- MoPtTi intermetallic in Cmmm: SevenNet-l3i5 (machine-learned potential) (remark: doubtful: it relaxed to a cell whose proportions differ from the given one's by over 8%) bulk modulus 210 GPa
- Cr3Ti4C2N5 in R3m: PBEsol formation energy -1.10 eV per atom
- manganese iron gallium nitride Mn2FeGaN in P4/mmm: PET-OMat-S (machine-learned potential) (remark: doubtful: it relaxed to a cell whose proportions differ from the given one's by over 8%) lowest optical phonon at the zone centre (negative if imaginary) 117.9 cm⁻¹
- NbMnRuGa intermetallic in F-43m, -3% biaxial strain in the (001) plane: LDA net magnetic moment 0.16 μB per atom
- Sr4Ag3Ga intermetallic in Pmm2, on the lattice of Sr4Zn3Ga: PET-MAD-S 1.6 (machine-learned potential) bulk modulus 35 GPa
- Li3ClI2 in Imm2: PET-MAD-S 1.6 (machine-learned potential) formation energy -1.69 eV per atom
- Hf8Pt intermetallic in I4/mmm: PET-MAD-S 1.6 (machine-learned potential) lowest optical phonon at the zone centre (negative if imaginary) -52.14 cm⁻¹
- magnesium silver fluoride Mg2AgF5 in Cmcm: PET-MAD-S 1.6 (machine-learned potential) formation energy -3.15 eV per atom